Calculated properties

HISS predicts that an O vacancy with added 2 H near the interface of Al-doped HfO2/SiO2 on Si(001) (0.5 Å into the amorphous SiO2 from interface 2, the first interface of SiO2 with HfO2) (remark: one site in one model; includes a wider rearrangement of the stack; the passivant doesn't stay bonded at the defect; not checked against measurements) has a binding energy (positive if bound) relative to 2 free H atoms (charge +2 before and after) of 4.67 eV. HSE06 hybrid DFT predicts that near-interfacial V_O defect containing 2 added H atoms, m-HfO2(001) on a-SiO2 (z = 0.2 Å into m-HfO2, with z = 0 at interface 1) (remark: one site in one model; the defect moves or rebonds away from this site; the passivant doesn't stay bonded at the defect; not checked against measurements) has a binding energy (positive if bound) relative to 2 free H atoms (Fermi level at the VBM of monoclinic HfO2) of 10.03 eV and a binding energy (positive if bound) relative to 2 free H atoms (Fermi level at mid-gap of monoclinic HfO2) of 4.34 eV. r2SCAN meta-GGA gives a regular Si-Si bond with added 2 H near the interface of SiO2 on Si0.75Ge0.25(001) strained to Si (1.5 Å into the Si0.75Ge0.25 from interface 1) (remark: one site in one model; not checked against measurements) a binding energy (positive if bound) relative to 2 free H atoms (charge +2 before and after) of 4.22 eV. HSE06 hybrid DFT gives a complex of one oxygen vacancy and 2 hydrogen atoms near the interface of Al2O3 on GaN(0001) (4.8 Å into amorphous Al2O3 from interface 1 (Ga face, (0001), of GaN)) (remark: one site in one model; a lower state of another sort isn't counted; a lower structure may be missing; not checked against measurements) a binding energy (positive if bound) relative to 2 free H atoms (charge +2 before and after) of 5.99 eV and a binding energy (positive if bound) relative to 2 free H atoms (Fermi level at mid-gap of GaN) of 5.99 eV. r2SCAN+rVV10 gives an S vacancy decorated with 2 H atoms in the interfacial region of amorphous HfO2 on monolayer MoS2 (located in the single layer of MoS2, 1.5 Å off interface #1) (remark: one site in one model; its depth differs with its charge; not checked against measurements) a binding energy (positive if bound) relative to 2 free H atoms (charge 0 before and after) of 5.98 eV. HSE06+D3(BJ) predicts that an O vacancy decorated with 2 H atoms in the interfacial region of amorphous SiO2 on monolayer MoS2 (1.8 Å deep in a-SiO2, measured from interface 1) (remark: one site in one model; includes a wider rearrangement of the stack; the passivant doesn't stay bonded at the defect; not checked against measurements) has a binding energy (positive if bound) relative to 2 free H atoms (charge +2 before and after) of 3.33 eV. r2SCAN meta-GGA predicts that a complex of one nitrogen vacancy and 2 hydrogen atoms near the interface of Al2SiO5 on GaN(0001) (at a depth of 1.5 Å in GaN, measured from interface 1 between its Ga face (0001) and Al2SiO5) (remark: one site in one model; the defect moves or rebonds away from this site; its depth differs with its charge; not checked against measurements) has a binding energy (positive if bound) relative to 2 free H atoms (charge +1 before and after) of 4.59 eV and a binding energy (positive if bound) relative to 2 free H atoms (Fermi level at the CBM of GaN) of 4.59 eV.